InGaZnO4 in a low-density amorphous state at 5.53 g/cm³, O atom (bonded to 2 Ga and 2 Zn; 3.58 Å from the defect) at interstitial H (charge +1; as a hydroxyl; nearest metals Zn at 2.4 Å, Ga at 2.5 Å, Ga at 2.5 Å, In at 2.6 Å and In at 3.0 Å)
functional: HSE06 on r2SCAN geometries
remark: such values missed their lab check; a learned potential made the glass
electric quadrupole coupling constant C_Q of the O-17 nucleus: 3.79 MHz